a-Zr2Al2O7, reaction Zr-O + HF → Zr-F + H-O of one molecule with one Zr-O bond, for one 2.12 Å bond chosen for a low-energy transition state, attacked Zr bonded to 6 O, leaving O bonded to 2 Al and 1 Zr at 108° and 130° to that bond; r2SCAN on r2SCAN+rVV10 geometries (remark: the same calculation in r2SCAN+rVV10 missed its lab check on reaction energies; a learned potential made the glass; other bonds change too; the search is unsure in glasses with a metal; the molecule falls apart with no barrier; the attacked bond doesn't fully break); net reaction energy E_rxn (reference: molecule in vacuum and empty glass matrix, negative values favorable): -0.82 eV
Al2O3 on In0.5Ga0.5As(001) (cation-term.), Al atom (bonded to 4 O at 1.70 to 1.79 Å; 1.4 Å into the amorphous Al2O3 from the interface) in a stack; r2SCAN ΔSCF on HSE06 geometries (remark: atoms' shifts narrowly missed their lab check; one small model of the interface; the alloy is an ordered stand-in; the frozen core made Al's shifts 12% off in test molecules); Al 2p core-level shift with respect to the mean binding energy in the a-Al2O3 interior: -0.51 eV
the gas-phase reaction TiBr4 → TiBr3 + Br; ωB97M-V//PBE0-D3(BJ) (remark: unsure, as CCSD(T) disagrees); bond strength as the dissociation enthalpy at T = 298 K: 271.9 kJ/mol; Gibbs free energy of reaction at 298 K and 1 bar: 227 kJ/mol; Gibbs free energy of reaction at 500 K and 1 bar: 196 kJ/mol; Gibbs free energy of reaction at 700 K and 1 bar: 165 kJ/mol
free-standing (111) slab of cubic (Fm-3m) HfO2 with 5 cation layers, H2O coverage of 2 per 44 Å² on each side; r2SCAN+rVV10 (remark: not checked against measurements; the film left that phase as it relaxed, and what it became depends on the search); average metal–oxygen bond distance for surface O bonded to 3 cations: 2.12 Å; average net atomic charge (Bader) of surface oxygen with 3 cation neighbors: -1.32 e; average metal–oxygen bond distance for surface O bonded to 4 cations: 2.25 Å; average net atomic charge (Bader) of surface oxygen with 4 cation neighbors: -1.35 e; average bond length of surface OH bonded to 1 metal atom: 1.99 Å; mean QTAIM charge of surface OH with 1 nearest-neighbour cation: -0.65 e
isolated Ru adatom on W(110) whose top layer contains Cr at a fraction of 1/4; transition-state theory on r2SCAN+rVV10 with PBEsol's prefactor (remark: not checked against measurements; the slab's magnetism may be an artefact; the added element's arrangement is assumed); single-path hopping rate in the most favourable direction at 25 °C: 0.0084 s⁻¹; single-path hopping rate in the most favourable direction at 100 °C: 6.4 s⁻¹; single-path hopping rate in the most favourable direction at 250 °C: 12000 s⁻¹; single-path hopping rate in the most favourable direction at 400 °C: 820000 s⁻¹
gas-phase dissociation CuCp(NMe3) → Cu(NMe3) + Cp; r2SCAN-D4//ωB97X-D3(BJ) (remark: not checked against measurements); D_0: 3.18 eV
fivefold-coordinated site on the α-AlF3 (01-12) surface, reaction Al(SCH3)2* + F* → Al vacancy + AlF(SCH3)2(g) at a top Al atom (originally bonded to 5 F), lateral cell area of 1.92 nm²; RPBE//r2SCAN+rVV10 (remark: not checked against measurements; a state may be metastable); energy to desorb the etch product: 2.03 eV
aqueous conversion of [Co(C2H3N3)(H2O)5]³⁺ (octahedral, singlet, ligand bound by 1 ring N, protonated at ring N) to [Co(C2H4N3)(OH)(H2O)4]³⁺ (octahedral, quintet, ligand bound by 1 ring N, protonated at ring N ×2), balanced by liquid water; ligand, in any protonation state: 1,2,4-triazole; r2SCAN-D4/SMD//B3LYP-D4 with no outer waters (remark: not checked against measurements); Gibbs energy change under standard-state conditions at 25 °C: 44.6 kJ/mol
an isolated pair of neutral Cu and Ag atoms, lowest electronic state found, spin-unrestricted; scalar-relativistic r2SCAN (remark: spin-contaminated, so the true ground state's may differ); net number of unpaired spins at a separation of 0.3 Å: 0.00
Nb (Im-3m, #229), substitutional Sn on the Nb site at the maximum of the generalized stacking fault energy (GSFE) curve for 1/2[1-11] slip on the (110) plane; RPBE on r2SCAN geometries (remark: not checked against measurements); E_seg at the site nearest the fault plane, negative for binding: 0.016 eV
bare rutile-phase TiO2(110) slab, reaction Ti(OCH3)* + CH3OH(g) → Ti(OCH3)2* + H* (on O) at a top Ti atom (originally bonded to 5 O), lateral cell area of 1.15 nm²; r2SCAN+rVV10 (remark: not checked against measurements; a state may be metastable; sensitive to the slab's thickness); ligand-uptake reaction energy: -0.19 eV
GaN(0001) (0.75 ML OH and 0.25 ML H2O filling the Ga top sites) + 5.7 HF adsorbed per nm², lateral cell area of 1.05 nm²; RPBE//r2SCAN+rVV10 (remark: a rebuilt layer, which a real surface needn't reach; the polar slab has an unscreened field; the starting surface has a lower form); vacuum potential energy step change from the unmodified surface, relative to the deep-slab potential: 0.49 eV